First-principles data

r2SCAN+rVV10 predicts that the reaction AlEt3 → AlEt2* + Et* (AlEt3 = triethylaluminium) at a full inhibitor layer of aniline (bound by aniline → C6H6N* + ½ H2; 2.0 per nm²) on bare W(110) (1.48 nm² cell) has a Bader atomic charge of the W atom taking part in the reaction, at the transition state of 0.15 e, a Bader atomic charge of the Al atom taking part in the reaction, at the transition state of 2.38 e and a Bader atomic charge of the C atom taking part in the reaction, at the transition state of -0.69 e. harmonic transition-state theory on rev-vdW-DF2 gives cleavage of chlorine from surface-bound Si₂Cl₆, with SiCl₂SiCl₃ and Cl both staying adsorbed, on Mo₃Si(110) terminated by silicon (remark: this method missed its lab check on barriers; DFT didn't follow the whole path) a log10(k_1/s⁻¹), forward step, T = 200 °C of 11.9, a log10(k_1/s⁻¹), forward step, T = 300 °C of 12.0, a log10(k_1/s⁻¹), forward step, T = 400 °C of 12.0, a log10 of the backward rate constant in site⁻¹ s⁻¹ at 300 °C and unit coverages of -0.1 and a reactive sticking coefficient at 300 °C (log10) of -0.3. ωB97M(2)//PBE0-D3(BJ) predicts that the gas-phase reaction GeMe3(OEt) → GeMe3(OH) + C2H4 (remark: not checked against measurements) has a one-step activation enthalpy at 298 K of 264.7 kJ/mol. r2SCAN + harmonic transition-state theory predicts that a Si dangling bond (backed by two Si and one Ge, a centre of the Pb family) near the interface of SiO₂ on strained Si₀.₇₅Ge₀.₂₅(001), lattice-matched in-plane to Si (0.9 Å into the Si0.75Ge0.25 from interface 1, total charge 0, reaction: Si-H → bare Si + H in a nearby bond) (remark: one path at one site in one model; more than one step, with one saddle converged; the products have a lower arrangement; only H's modes are counted; no tunnelling; the same calculation in HSE06 missed its lab check) has a KIE (k_H/k_D) of the reverse reaction at 125 °C of 1.9 and a KIE (k_H/k_D) of the reverse reaction at 400 °C of 1.6.